Q: What does HISS give for TaCoIr in P63/mmc?
A: The calculated Eg is 0.00 eV.

Q: What does r2SCAN+D3(BJ)-ATM give for monoclinic C14H20CuF12N2O2 in P2/c?
A: The calculated Eg is 1.67 eV.

Task: estimate the PBEsol result for orthorhombic Sr2BiTaO6 in Amm2.
Answer: calculated Eg 3.40 eV

Q: What does HSE06 give for monoclinic Li2MgY3S6 in C2/m (applied [001]–[010] shear of +1.5%)?
A: The calculated Eg is 0.00 eV.

Q: What does evGW0@r2SCAN give for Xe in Fm-3m (at 4 GPa)?
A: The calculated Eg is 9.40 eV.
In experiments on Xe (solid) at ambient pressure, the band gap is 9.3 eV (at normal density).

Q: What does GW (G₀W₀@r2SCAN) give for trigonal S in P3221 (under biaxial strain of +3% in the (11-20) plane)?
A: The calculated Eg is 3.77 eV.
As measured, unstrained S (Fddd) has a band gap of 2.5 eV.

Task: estimate the DD-PBE0 result for tetragonal SiO2 in I41/amd.
Answer: calculated Eg 10.09 eV
Experiment gives SiO2 (amorphous, fused silica) a band gap of 9.0 eV (298 K).

Q: What does HSE06 give for monoclinic ZrNbSe4 in P2/m (+3% axial strain along [001] at fixed cross-section)?
A: The calculated Eg is 0.00 eV.

Task: estimate the r2SCAN result for tetragonal FePd5Sb in P4/mmm (-2.25% axial strain along [110] at fixed cross-section).
Answer: calculated Eg 0.00 eV

Q: What does r2SCAN0 give for rhombohedral Al2PbZrO6 in R3?
A: The calculated Eg is 5.33 eV.

Task: estimate the HSE06 result for tetragonal SnHg3Se4 in I-42m (+1% uniaxial strain parallel to [100]).
Answer: calculated Eg 0.74 eV

Task: estimate the PBEsol result for Ta4Ag in I4/m.
Answer: calculated Eg 0.00 eV